First-principles data

hexagonal K$_6$MgTe$_4$ (space group P6$_3$mc) was studied in r²SCAN+rVV10, where its mean net atomic charge of K from Bader analysis equals 0.78 e, its mean net atomic charge of Mg from Bader analysis equals 1.59 e and its mean net atomic charge of Te from Bader analysis equals -1.57 e.
Within r²SCAN+U, CrSi4O10 (space group P-1) is found to have a mean net atomic charge of Cr from Bader analysis of 2.12 e, a mean net atomic charge of Si from Bader analysis of 3.35 e and a mean net atomic charge of O from Bader analysis of -1.55 e.
tetragonal SrMg$_2$AuZn (space group I4mm) was studied in r2SCAN, where its mean net atomic charge of Sr from Bader analysis equals 1.38 e, its mean net atomic charge of Mg from Bader analysis equals 1.32 e, its mean net atomic charge of Au from Bader analysis equals -2.38 e and its mean net atomic charge of Zn from Bader analysis equals -1.64 e.
orthorhombic La$_8$CoNiRh$_2$ (space group Cmmm) was studied in r2SCAN, where its mean net atomic charge of La from Bader analysis equals 0.95 e, its mean net atomic charge of Co from Bader analysis equals -1.82 e, its mean net atomic charge of Ni from Bader analysis equals -1.77 e and its mean net atomic charge of Rh from Bader analysis equals -2.02 e.
CaPd10P3 (space group Fm-3m) was studied in r2SCAN, where its mean net atomic charge of Ca from Bader analysis equals 1.41 e, its mean net atomic charge of Pd from Bader analysis equals -0.14 e and its mean net atomic charge of P from Bader analysis equals 0.01 e.
tetragonal Sc$_3$Fe$_2$Zn (space group P4/mmm) was studied in r2SCAN, where its mean net atomic charge of Sc from Bader analysis equals 1.38 e, its mean net atomic charge of Fe from Bader analysis equals -1.39 e and its mean net atomic charge of Zn from Bader analysis equals -1.38 e.
Within r2SCAN, orthorhombic Ag$_5$VS$_4$Br$_2$ (space group Amm2) is found to have a mean net atomic charge of Ag from Bader analysis of 0.50 e, a mean net atomic charge of V from Bader analysis of 1.61 e, a mean net atomic charge of S from Bader analysis of -0.78 e and a mean net atomic charge of Br from Bader analysis of -0.51 e.
Hf2TiRh9 (space group P4/mmm) was studied in r2SCAN, where its mean net atomic charge of Hf from Bader analysis equals 1.79 e, its mean net atomic charge of Ti from Bader analysis equals 1.56 e and its mean net atomic charge of Rh from Bader analysis equals -0.57 e.